First-principles data

When S(O) (3-fold site) in Rb2H2SeO2Cl4 (Cmc2_1) (1 in 8) is calculated with r²SCAN+D3(BJ)-ATM (remark: doubtful: it includes the strain energy of another functional's geometry), the substitutional energy is 1.95 eV.
When the (110) surface of VNbO4 (C2/c) (8.8 Å film) is calculated with DFT (r2SCAN), the ionization energy is 4.73 eV.
When a nanosheet of SnHfSe4 (P2_1/m) (1 layer) is calculated with rev-vdW-DF2, the ionization energy is 5.96 eV.
We ran r²SCAN+rVV10 on I(Se) in V2Se (P4/nmm) (1 in 8) and found that its average DOS within approximately ±0.4 eV of the Fermi level is 0.776 states/eV per atom.
We ran hybrid DFT (HSE06) on neutral V(S) (site 2 of 3) in a sheet of Nb2MnS6 (27-atom cell) (remark: not the ground state; doubtful: this k-mesh is coarse for a metal) and found that its work function Φ is 5.73 eV.
We ran r²SCAN+D3(BJ)-ATM on the (11-20) surface of InGaF6 (R-3) (7.8 Å film) and found that its CBM depth below vacuum is 5.76 eV.
We ran r²SCAN+SOC on Pt2W (Immm) and found that its average DOS within approximately ±0.4 eV of the Fermi level is 0.494 states/eV per atom.
We ran r²SCAN+rVV10 on a sheet of VOBr2 (Immm) (1 layer) and found that its maximum local spin moment is 0.905 μ_B.